Computed values

DD-PBE0 predicts that the O2 interstitial in amorphous In-Ga oxide with a cation ratio of In:Ga = 1:1 (at a site beside a void where it rests at charge 0 as a triplet O2 molecule, with O bonded to In at 2.43 Å, and O bonded to In at 2.42 Å) (remark: a learned potential made the glass; not checked against measurements, and a related check on crystals missed; one site in one model) has a transition level below conduction band (0/-2) of 0.94 eV, a transition level below conduction band (0/-1) of 1.34 eV and a transition level below conduction band (-1/-2) of 0.55 eV. r2SCAN on r2SCAN+rVV10 geometries predicts that a Hf atom (in C7H12HfNO; bonded to O, N and 5 C, and to 2 O of the surface) of the adsorbed product of the step O-Hf(C5H5)(NMe2)2* + H2O → O-Hf(C5H5)(NMe2)(OH)* + HNMe2 (earlier: HfCp(NMe2)3 binds at O-H and loses NMe2 as HNMe2) on hydroxylated (-111) surface of monoclinic ZrO2 with 4.5 bridging OH groups per nm² (adsorbed at an areal density of 0.75/nm²) (remark: the product may have lower forms) has a Bader charge of Hf (ground state) of 2.40 e, a Bader charge of Hf (with the core hole, counting its charge) of 2.41 e and an adsorbate's gain of Bader electrons with the core hole (which overstates the charge transfer) of 0.38. rev-vdW-DF2//r2SCAN+rVV10 gives the reaction O-H* + Hf(NMe2)4 → O-Hf(NMe2)3* + HNMe2 (Hf(NMe2)4 = tetrakis(dimethylamido)hafnium) at a full inhibitor layer of trichloro(propyl)silane (bound by Si(nPr)Cl3 + H* → SiC3H7Cl2* + HCl; 2.5 per nm²) on amorphous HfO2 with 6.7 OH per nm² (1.19 nm² cell) (remark: not checked against measurements; a surface atom is drawn up, over an unknown barrier; one patch of a glass that a learned potential made; other bonds change too) a reaction energy (from the separated reactants to the adsorbed products) of -0.34 eV. harmonic transition-state theory on RPBE//rev-vdW-DF2 gives the elementary step *SiHN(C(CH3)(NCH(CH3)2))(CH(CH3)2) → *iPr-amd + *SiH on CoSi(100) (Co/Si-terminated) (iPr-amd: N,N'-diisopropylacetamidinate) a log10 of the forward rate constant in s⁻¹ (200 °C) of 11.9, a log10 of the forward rate constant in s⁻¹ (300 °C) of 12.0, a log10 of the forward rate constant in s⁻¹ (400 °C) of 12.2 and a log10 of the backward rate constant in s⁻¹ (300 °C, per site at unit coverages) of 7.2. rev-vdW-DF2//r2SCAN+rVV10 gives the reaction Ge2H6(g) + H* → GeH3* + GeH4(g) (exchange with a surface group; the molecule's Ge atom gives one of its own H atoms to the leaving group, and takes the surface's) at a surface Si atom on fully strained Si0.5Ge0.5(001)-(2×1) on the Si lattice, H-covered, in-plane strain −2.0% (in-plane supercell area 2.36 nm²) (remark: not checked against measurements; a lower path may exist; one random arrangement of the alloy) an activation barrier (from the adsorbed state) of 1.66 eV, a transition-state energy (relative to the separated reactants) of 1.31 eV, a reverse barrier (from the adsorbed products) of 1.62 eV and an overall barrier (largest rise from any state to a later one, desorption included) of 1.66 eV. r2SCAN-D4//PBE0-D3(BJ) predicts that the gas-phase reaction Ru(hfac)2(CO)2 → Ru(hfac)2(CO) + CO (hfac: hexafluoroacetylacetonate) (remark: the same calculation in ωB97M-V missed its lab check) has a reaction enthalpy at 298 K of 201.8 kJ/mol. ωB97X-D3(BJ) gives the gas-phase reaction TaBr5 + N2H4 → Ta(NH2NH)Br4 + HBr a Ta-Br distance (reacting bond in the first reactant) of 2.46 Å, a Ta-Br Mayer bond order (reacting bond in the first reactant) of 1.15, a Hirshfeld charge on the Ta in the first reactant of 0.48 e, a H-N distance (reacting bond in the second reactant) of 1.02 Å and a H-N Mayer bond order (reacting bond in the second reactant) of 0.99. r2SCAN with a full core hole predicts that an O atom (neighbours In at 2.07 Å (which has 6 O), In at 2.23 Å (6 O), In at 2.34 Å (6 O), In at 2.60 Å (6 O)) in amorphous In-Ga-O with In:Ga = 3:1 (quenched structure 2, no defects, broadening of 1 eV, energy axis shifted so the ZnO peak matches experiment) (remark: not checked against measurements; a learned potential made the glass) has a peak cross-section of the O K-edge absorption (1st of 2 peaks) of 1.00 Mb and a peak cross-section of the O K-edge absorption (2nd of 2 peaks) of 0.82 Mb. PBEsol (partly with r2SCAN force constants) + T-matrix and Boltzmann transport predicts that nitrogen at an interstitial site (N_i) in cubic BAs in F-43m (+1 charge state, 1 × 10²⁰ defects per cm³, excluding phonon scattering by free carriers) (remark: the same calculation in r2SCAN missed its lab check on dopants that give free carriers; from a small supercell, whose images affect the defect strongly; rough, as an atom is too loosely held to be harmonic; rough, as its distortion may be an artifact of one k-point) has a mean phonon-defect scattering rate from the force-constant change alone (1.5 THz) of 1.2 ns⁻¹, a mean phonon-defect scattering rate from the force-constant change alone (2 THz) of 5.2 ns⁻¹, a mean phonon-defect scattering rate from the force-constant change alone (3 THz) of 72 ns⁻¹, a mean phonon-defect scattering rate from the force-constant change alone (4 THz) of 110 ns⁻¹, a mean phonon-defect scattering rate from the force-constant change alone (6 THz) of 42 ns⁻¹ and a mean phonon-defect scattering rate from the force-constant change alone (8 THz) of 32 ns⁻¹. PBEsol (partly with r2SCAN force constants) + T-matrix and Boltzmann transport gives aluminum-site copper (Cu_Al) in B3 AlP (-2 charge state, 1 × 10²⁰ defects per cm³, excluding phonon scattering by free carriers) (remark: the same calculation in r2SCAN missed its lab check on dopants that give free carriers; the defect's scattering is probably a little low) a reduction of the lattice thermal conductivity at 300 K of 46 % and an added thermal resistivity at 300 K of 10 m K/kW. r2SCAN predicts that an O atom (bonded to 1 In and 2 Zn; 3.70 Å from the defect) at an O vacancy (charge +2; the missing O was bonded to 1 Ga and 3 Zn; nearest metals Zn at 1.8 Å, Ga at 2.0 Å, Zn at 2.8 Å, Zn at 2.8 Å and In at 3.5 Å) in amorphous InGaZnO4 of low density (5.24 g/cm³) (remark: not checked against measurements; a learned potential made the glass; includes a lasting rearrangement of the glass; without the cell's charged background, about 0.2 eV higher per unit of positive charge; with the core hole its sign may differ) has an initial-state O 1s binding-energy shift (relative to its element's mean in the defect-free film) of -0.43 eV and an initial-state O 1s binding-energy shift (relative to the same atom without the defect) of 0.16 eV. CCSD(T)//ωB97X-D3(BJ) predicts that the gas-phase dissociative ionization e⁻ + HNEtMe → CH3NHCHCH3 + H⁺ + 2 e⁻ (parent molecule: ethylmethylamine) has a thermochemical threshold energy at 0 K of 17.48 eV.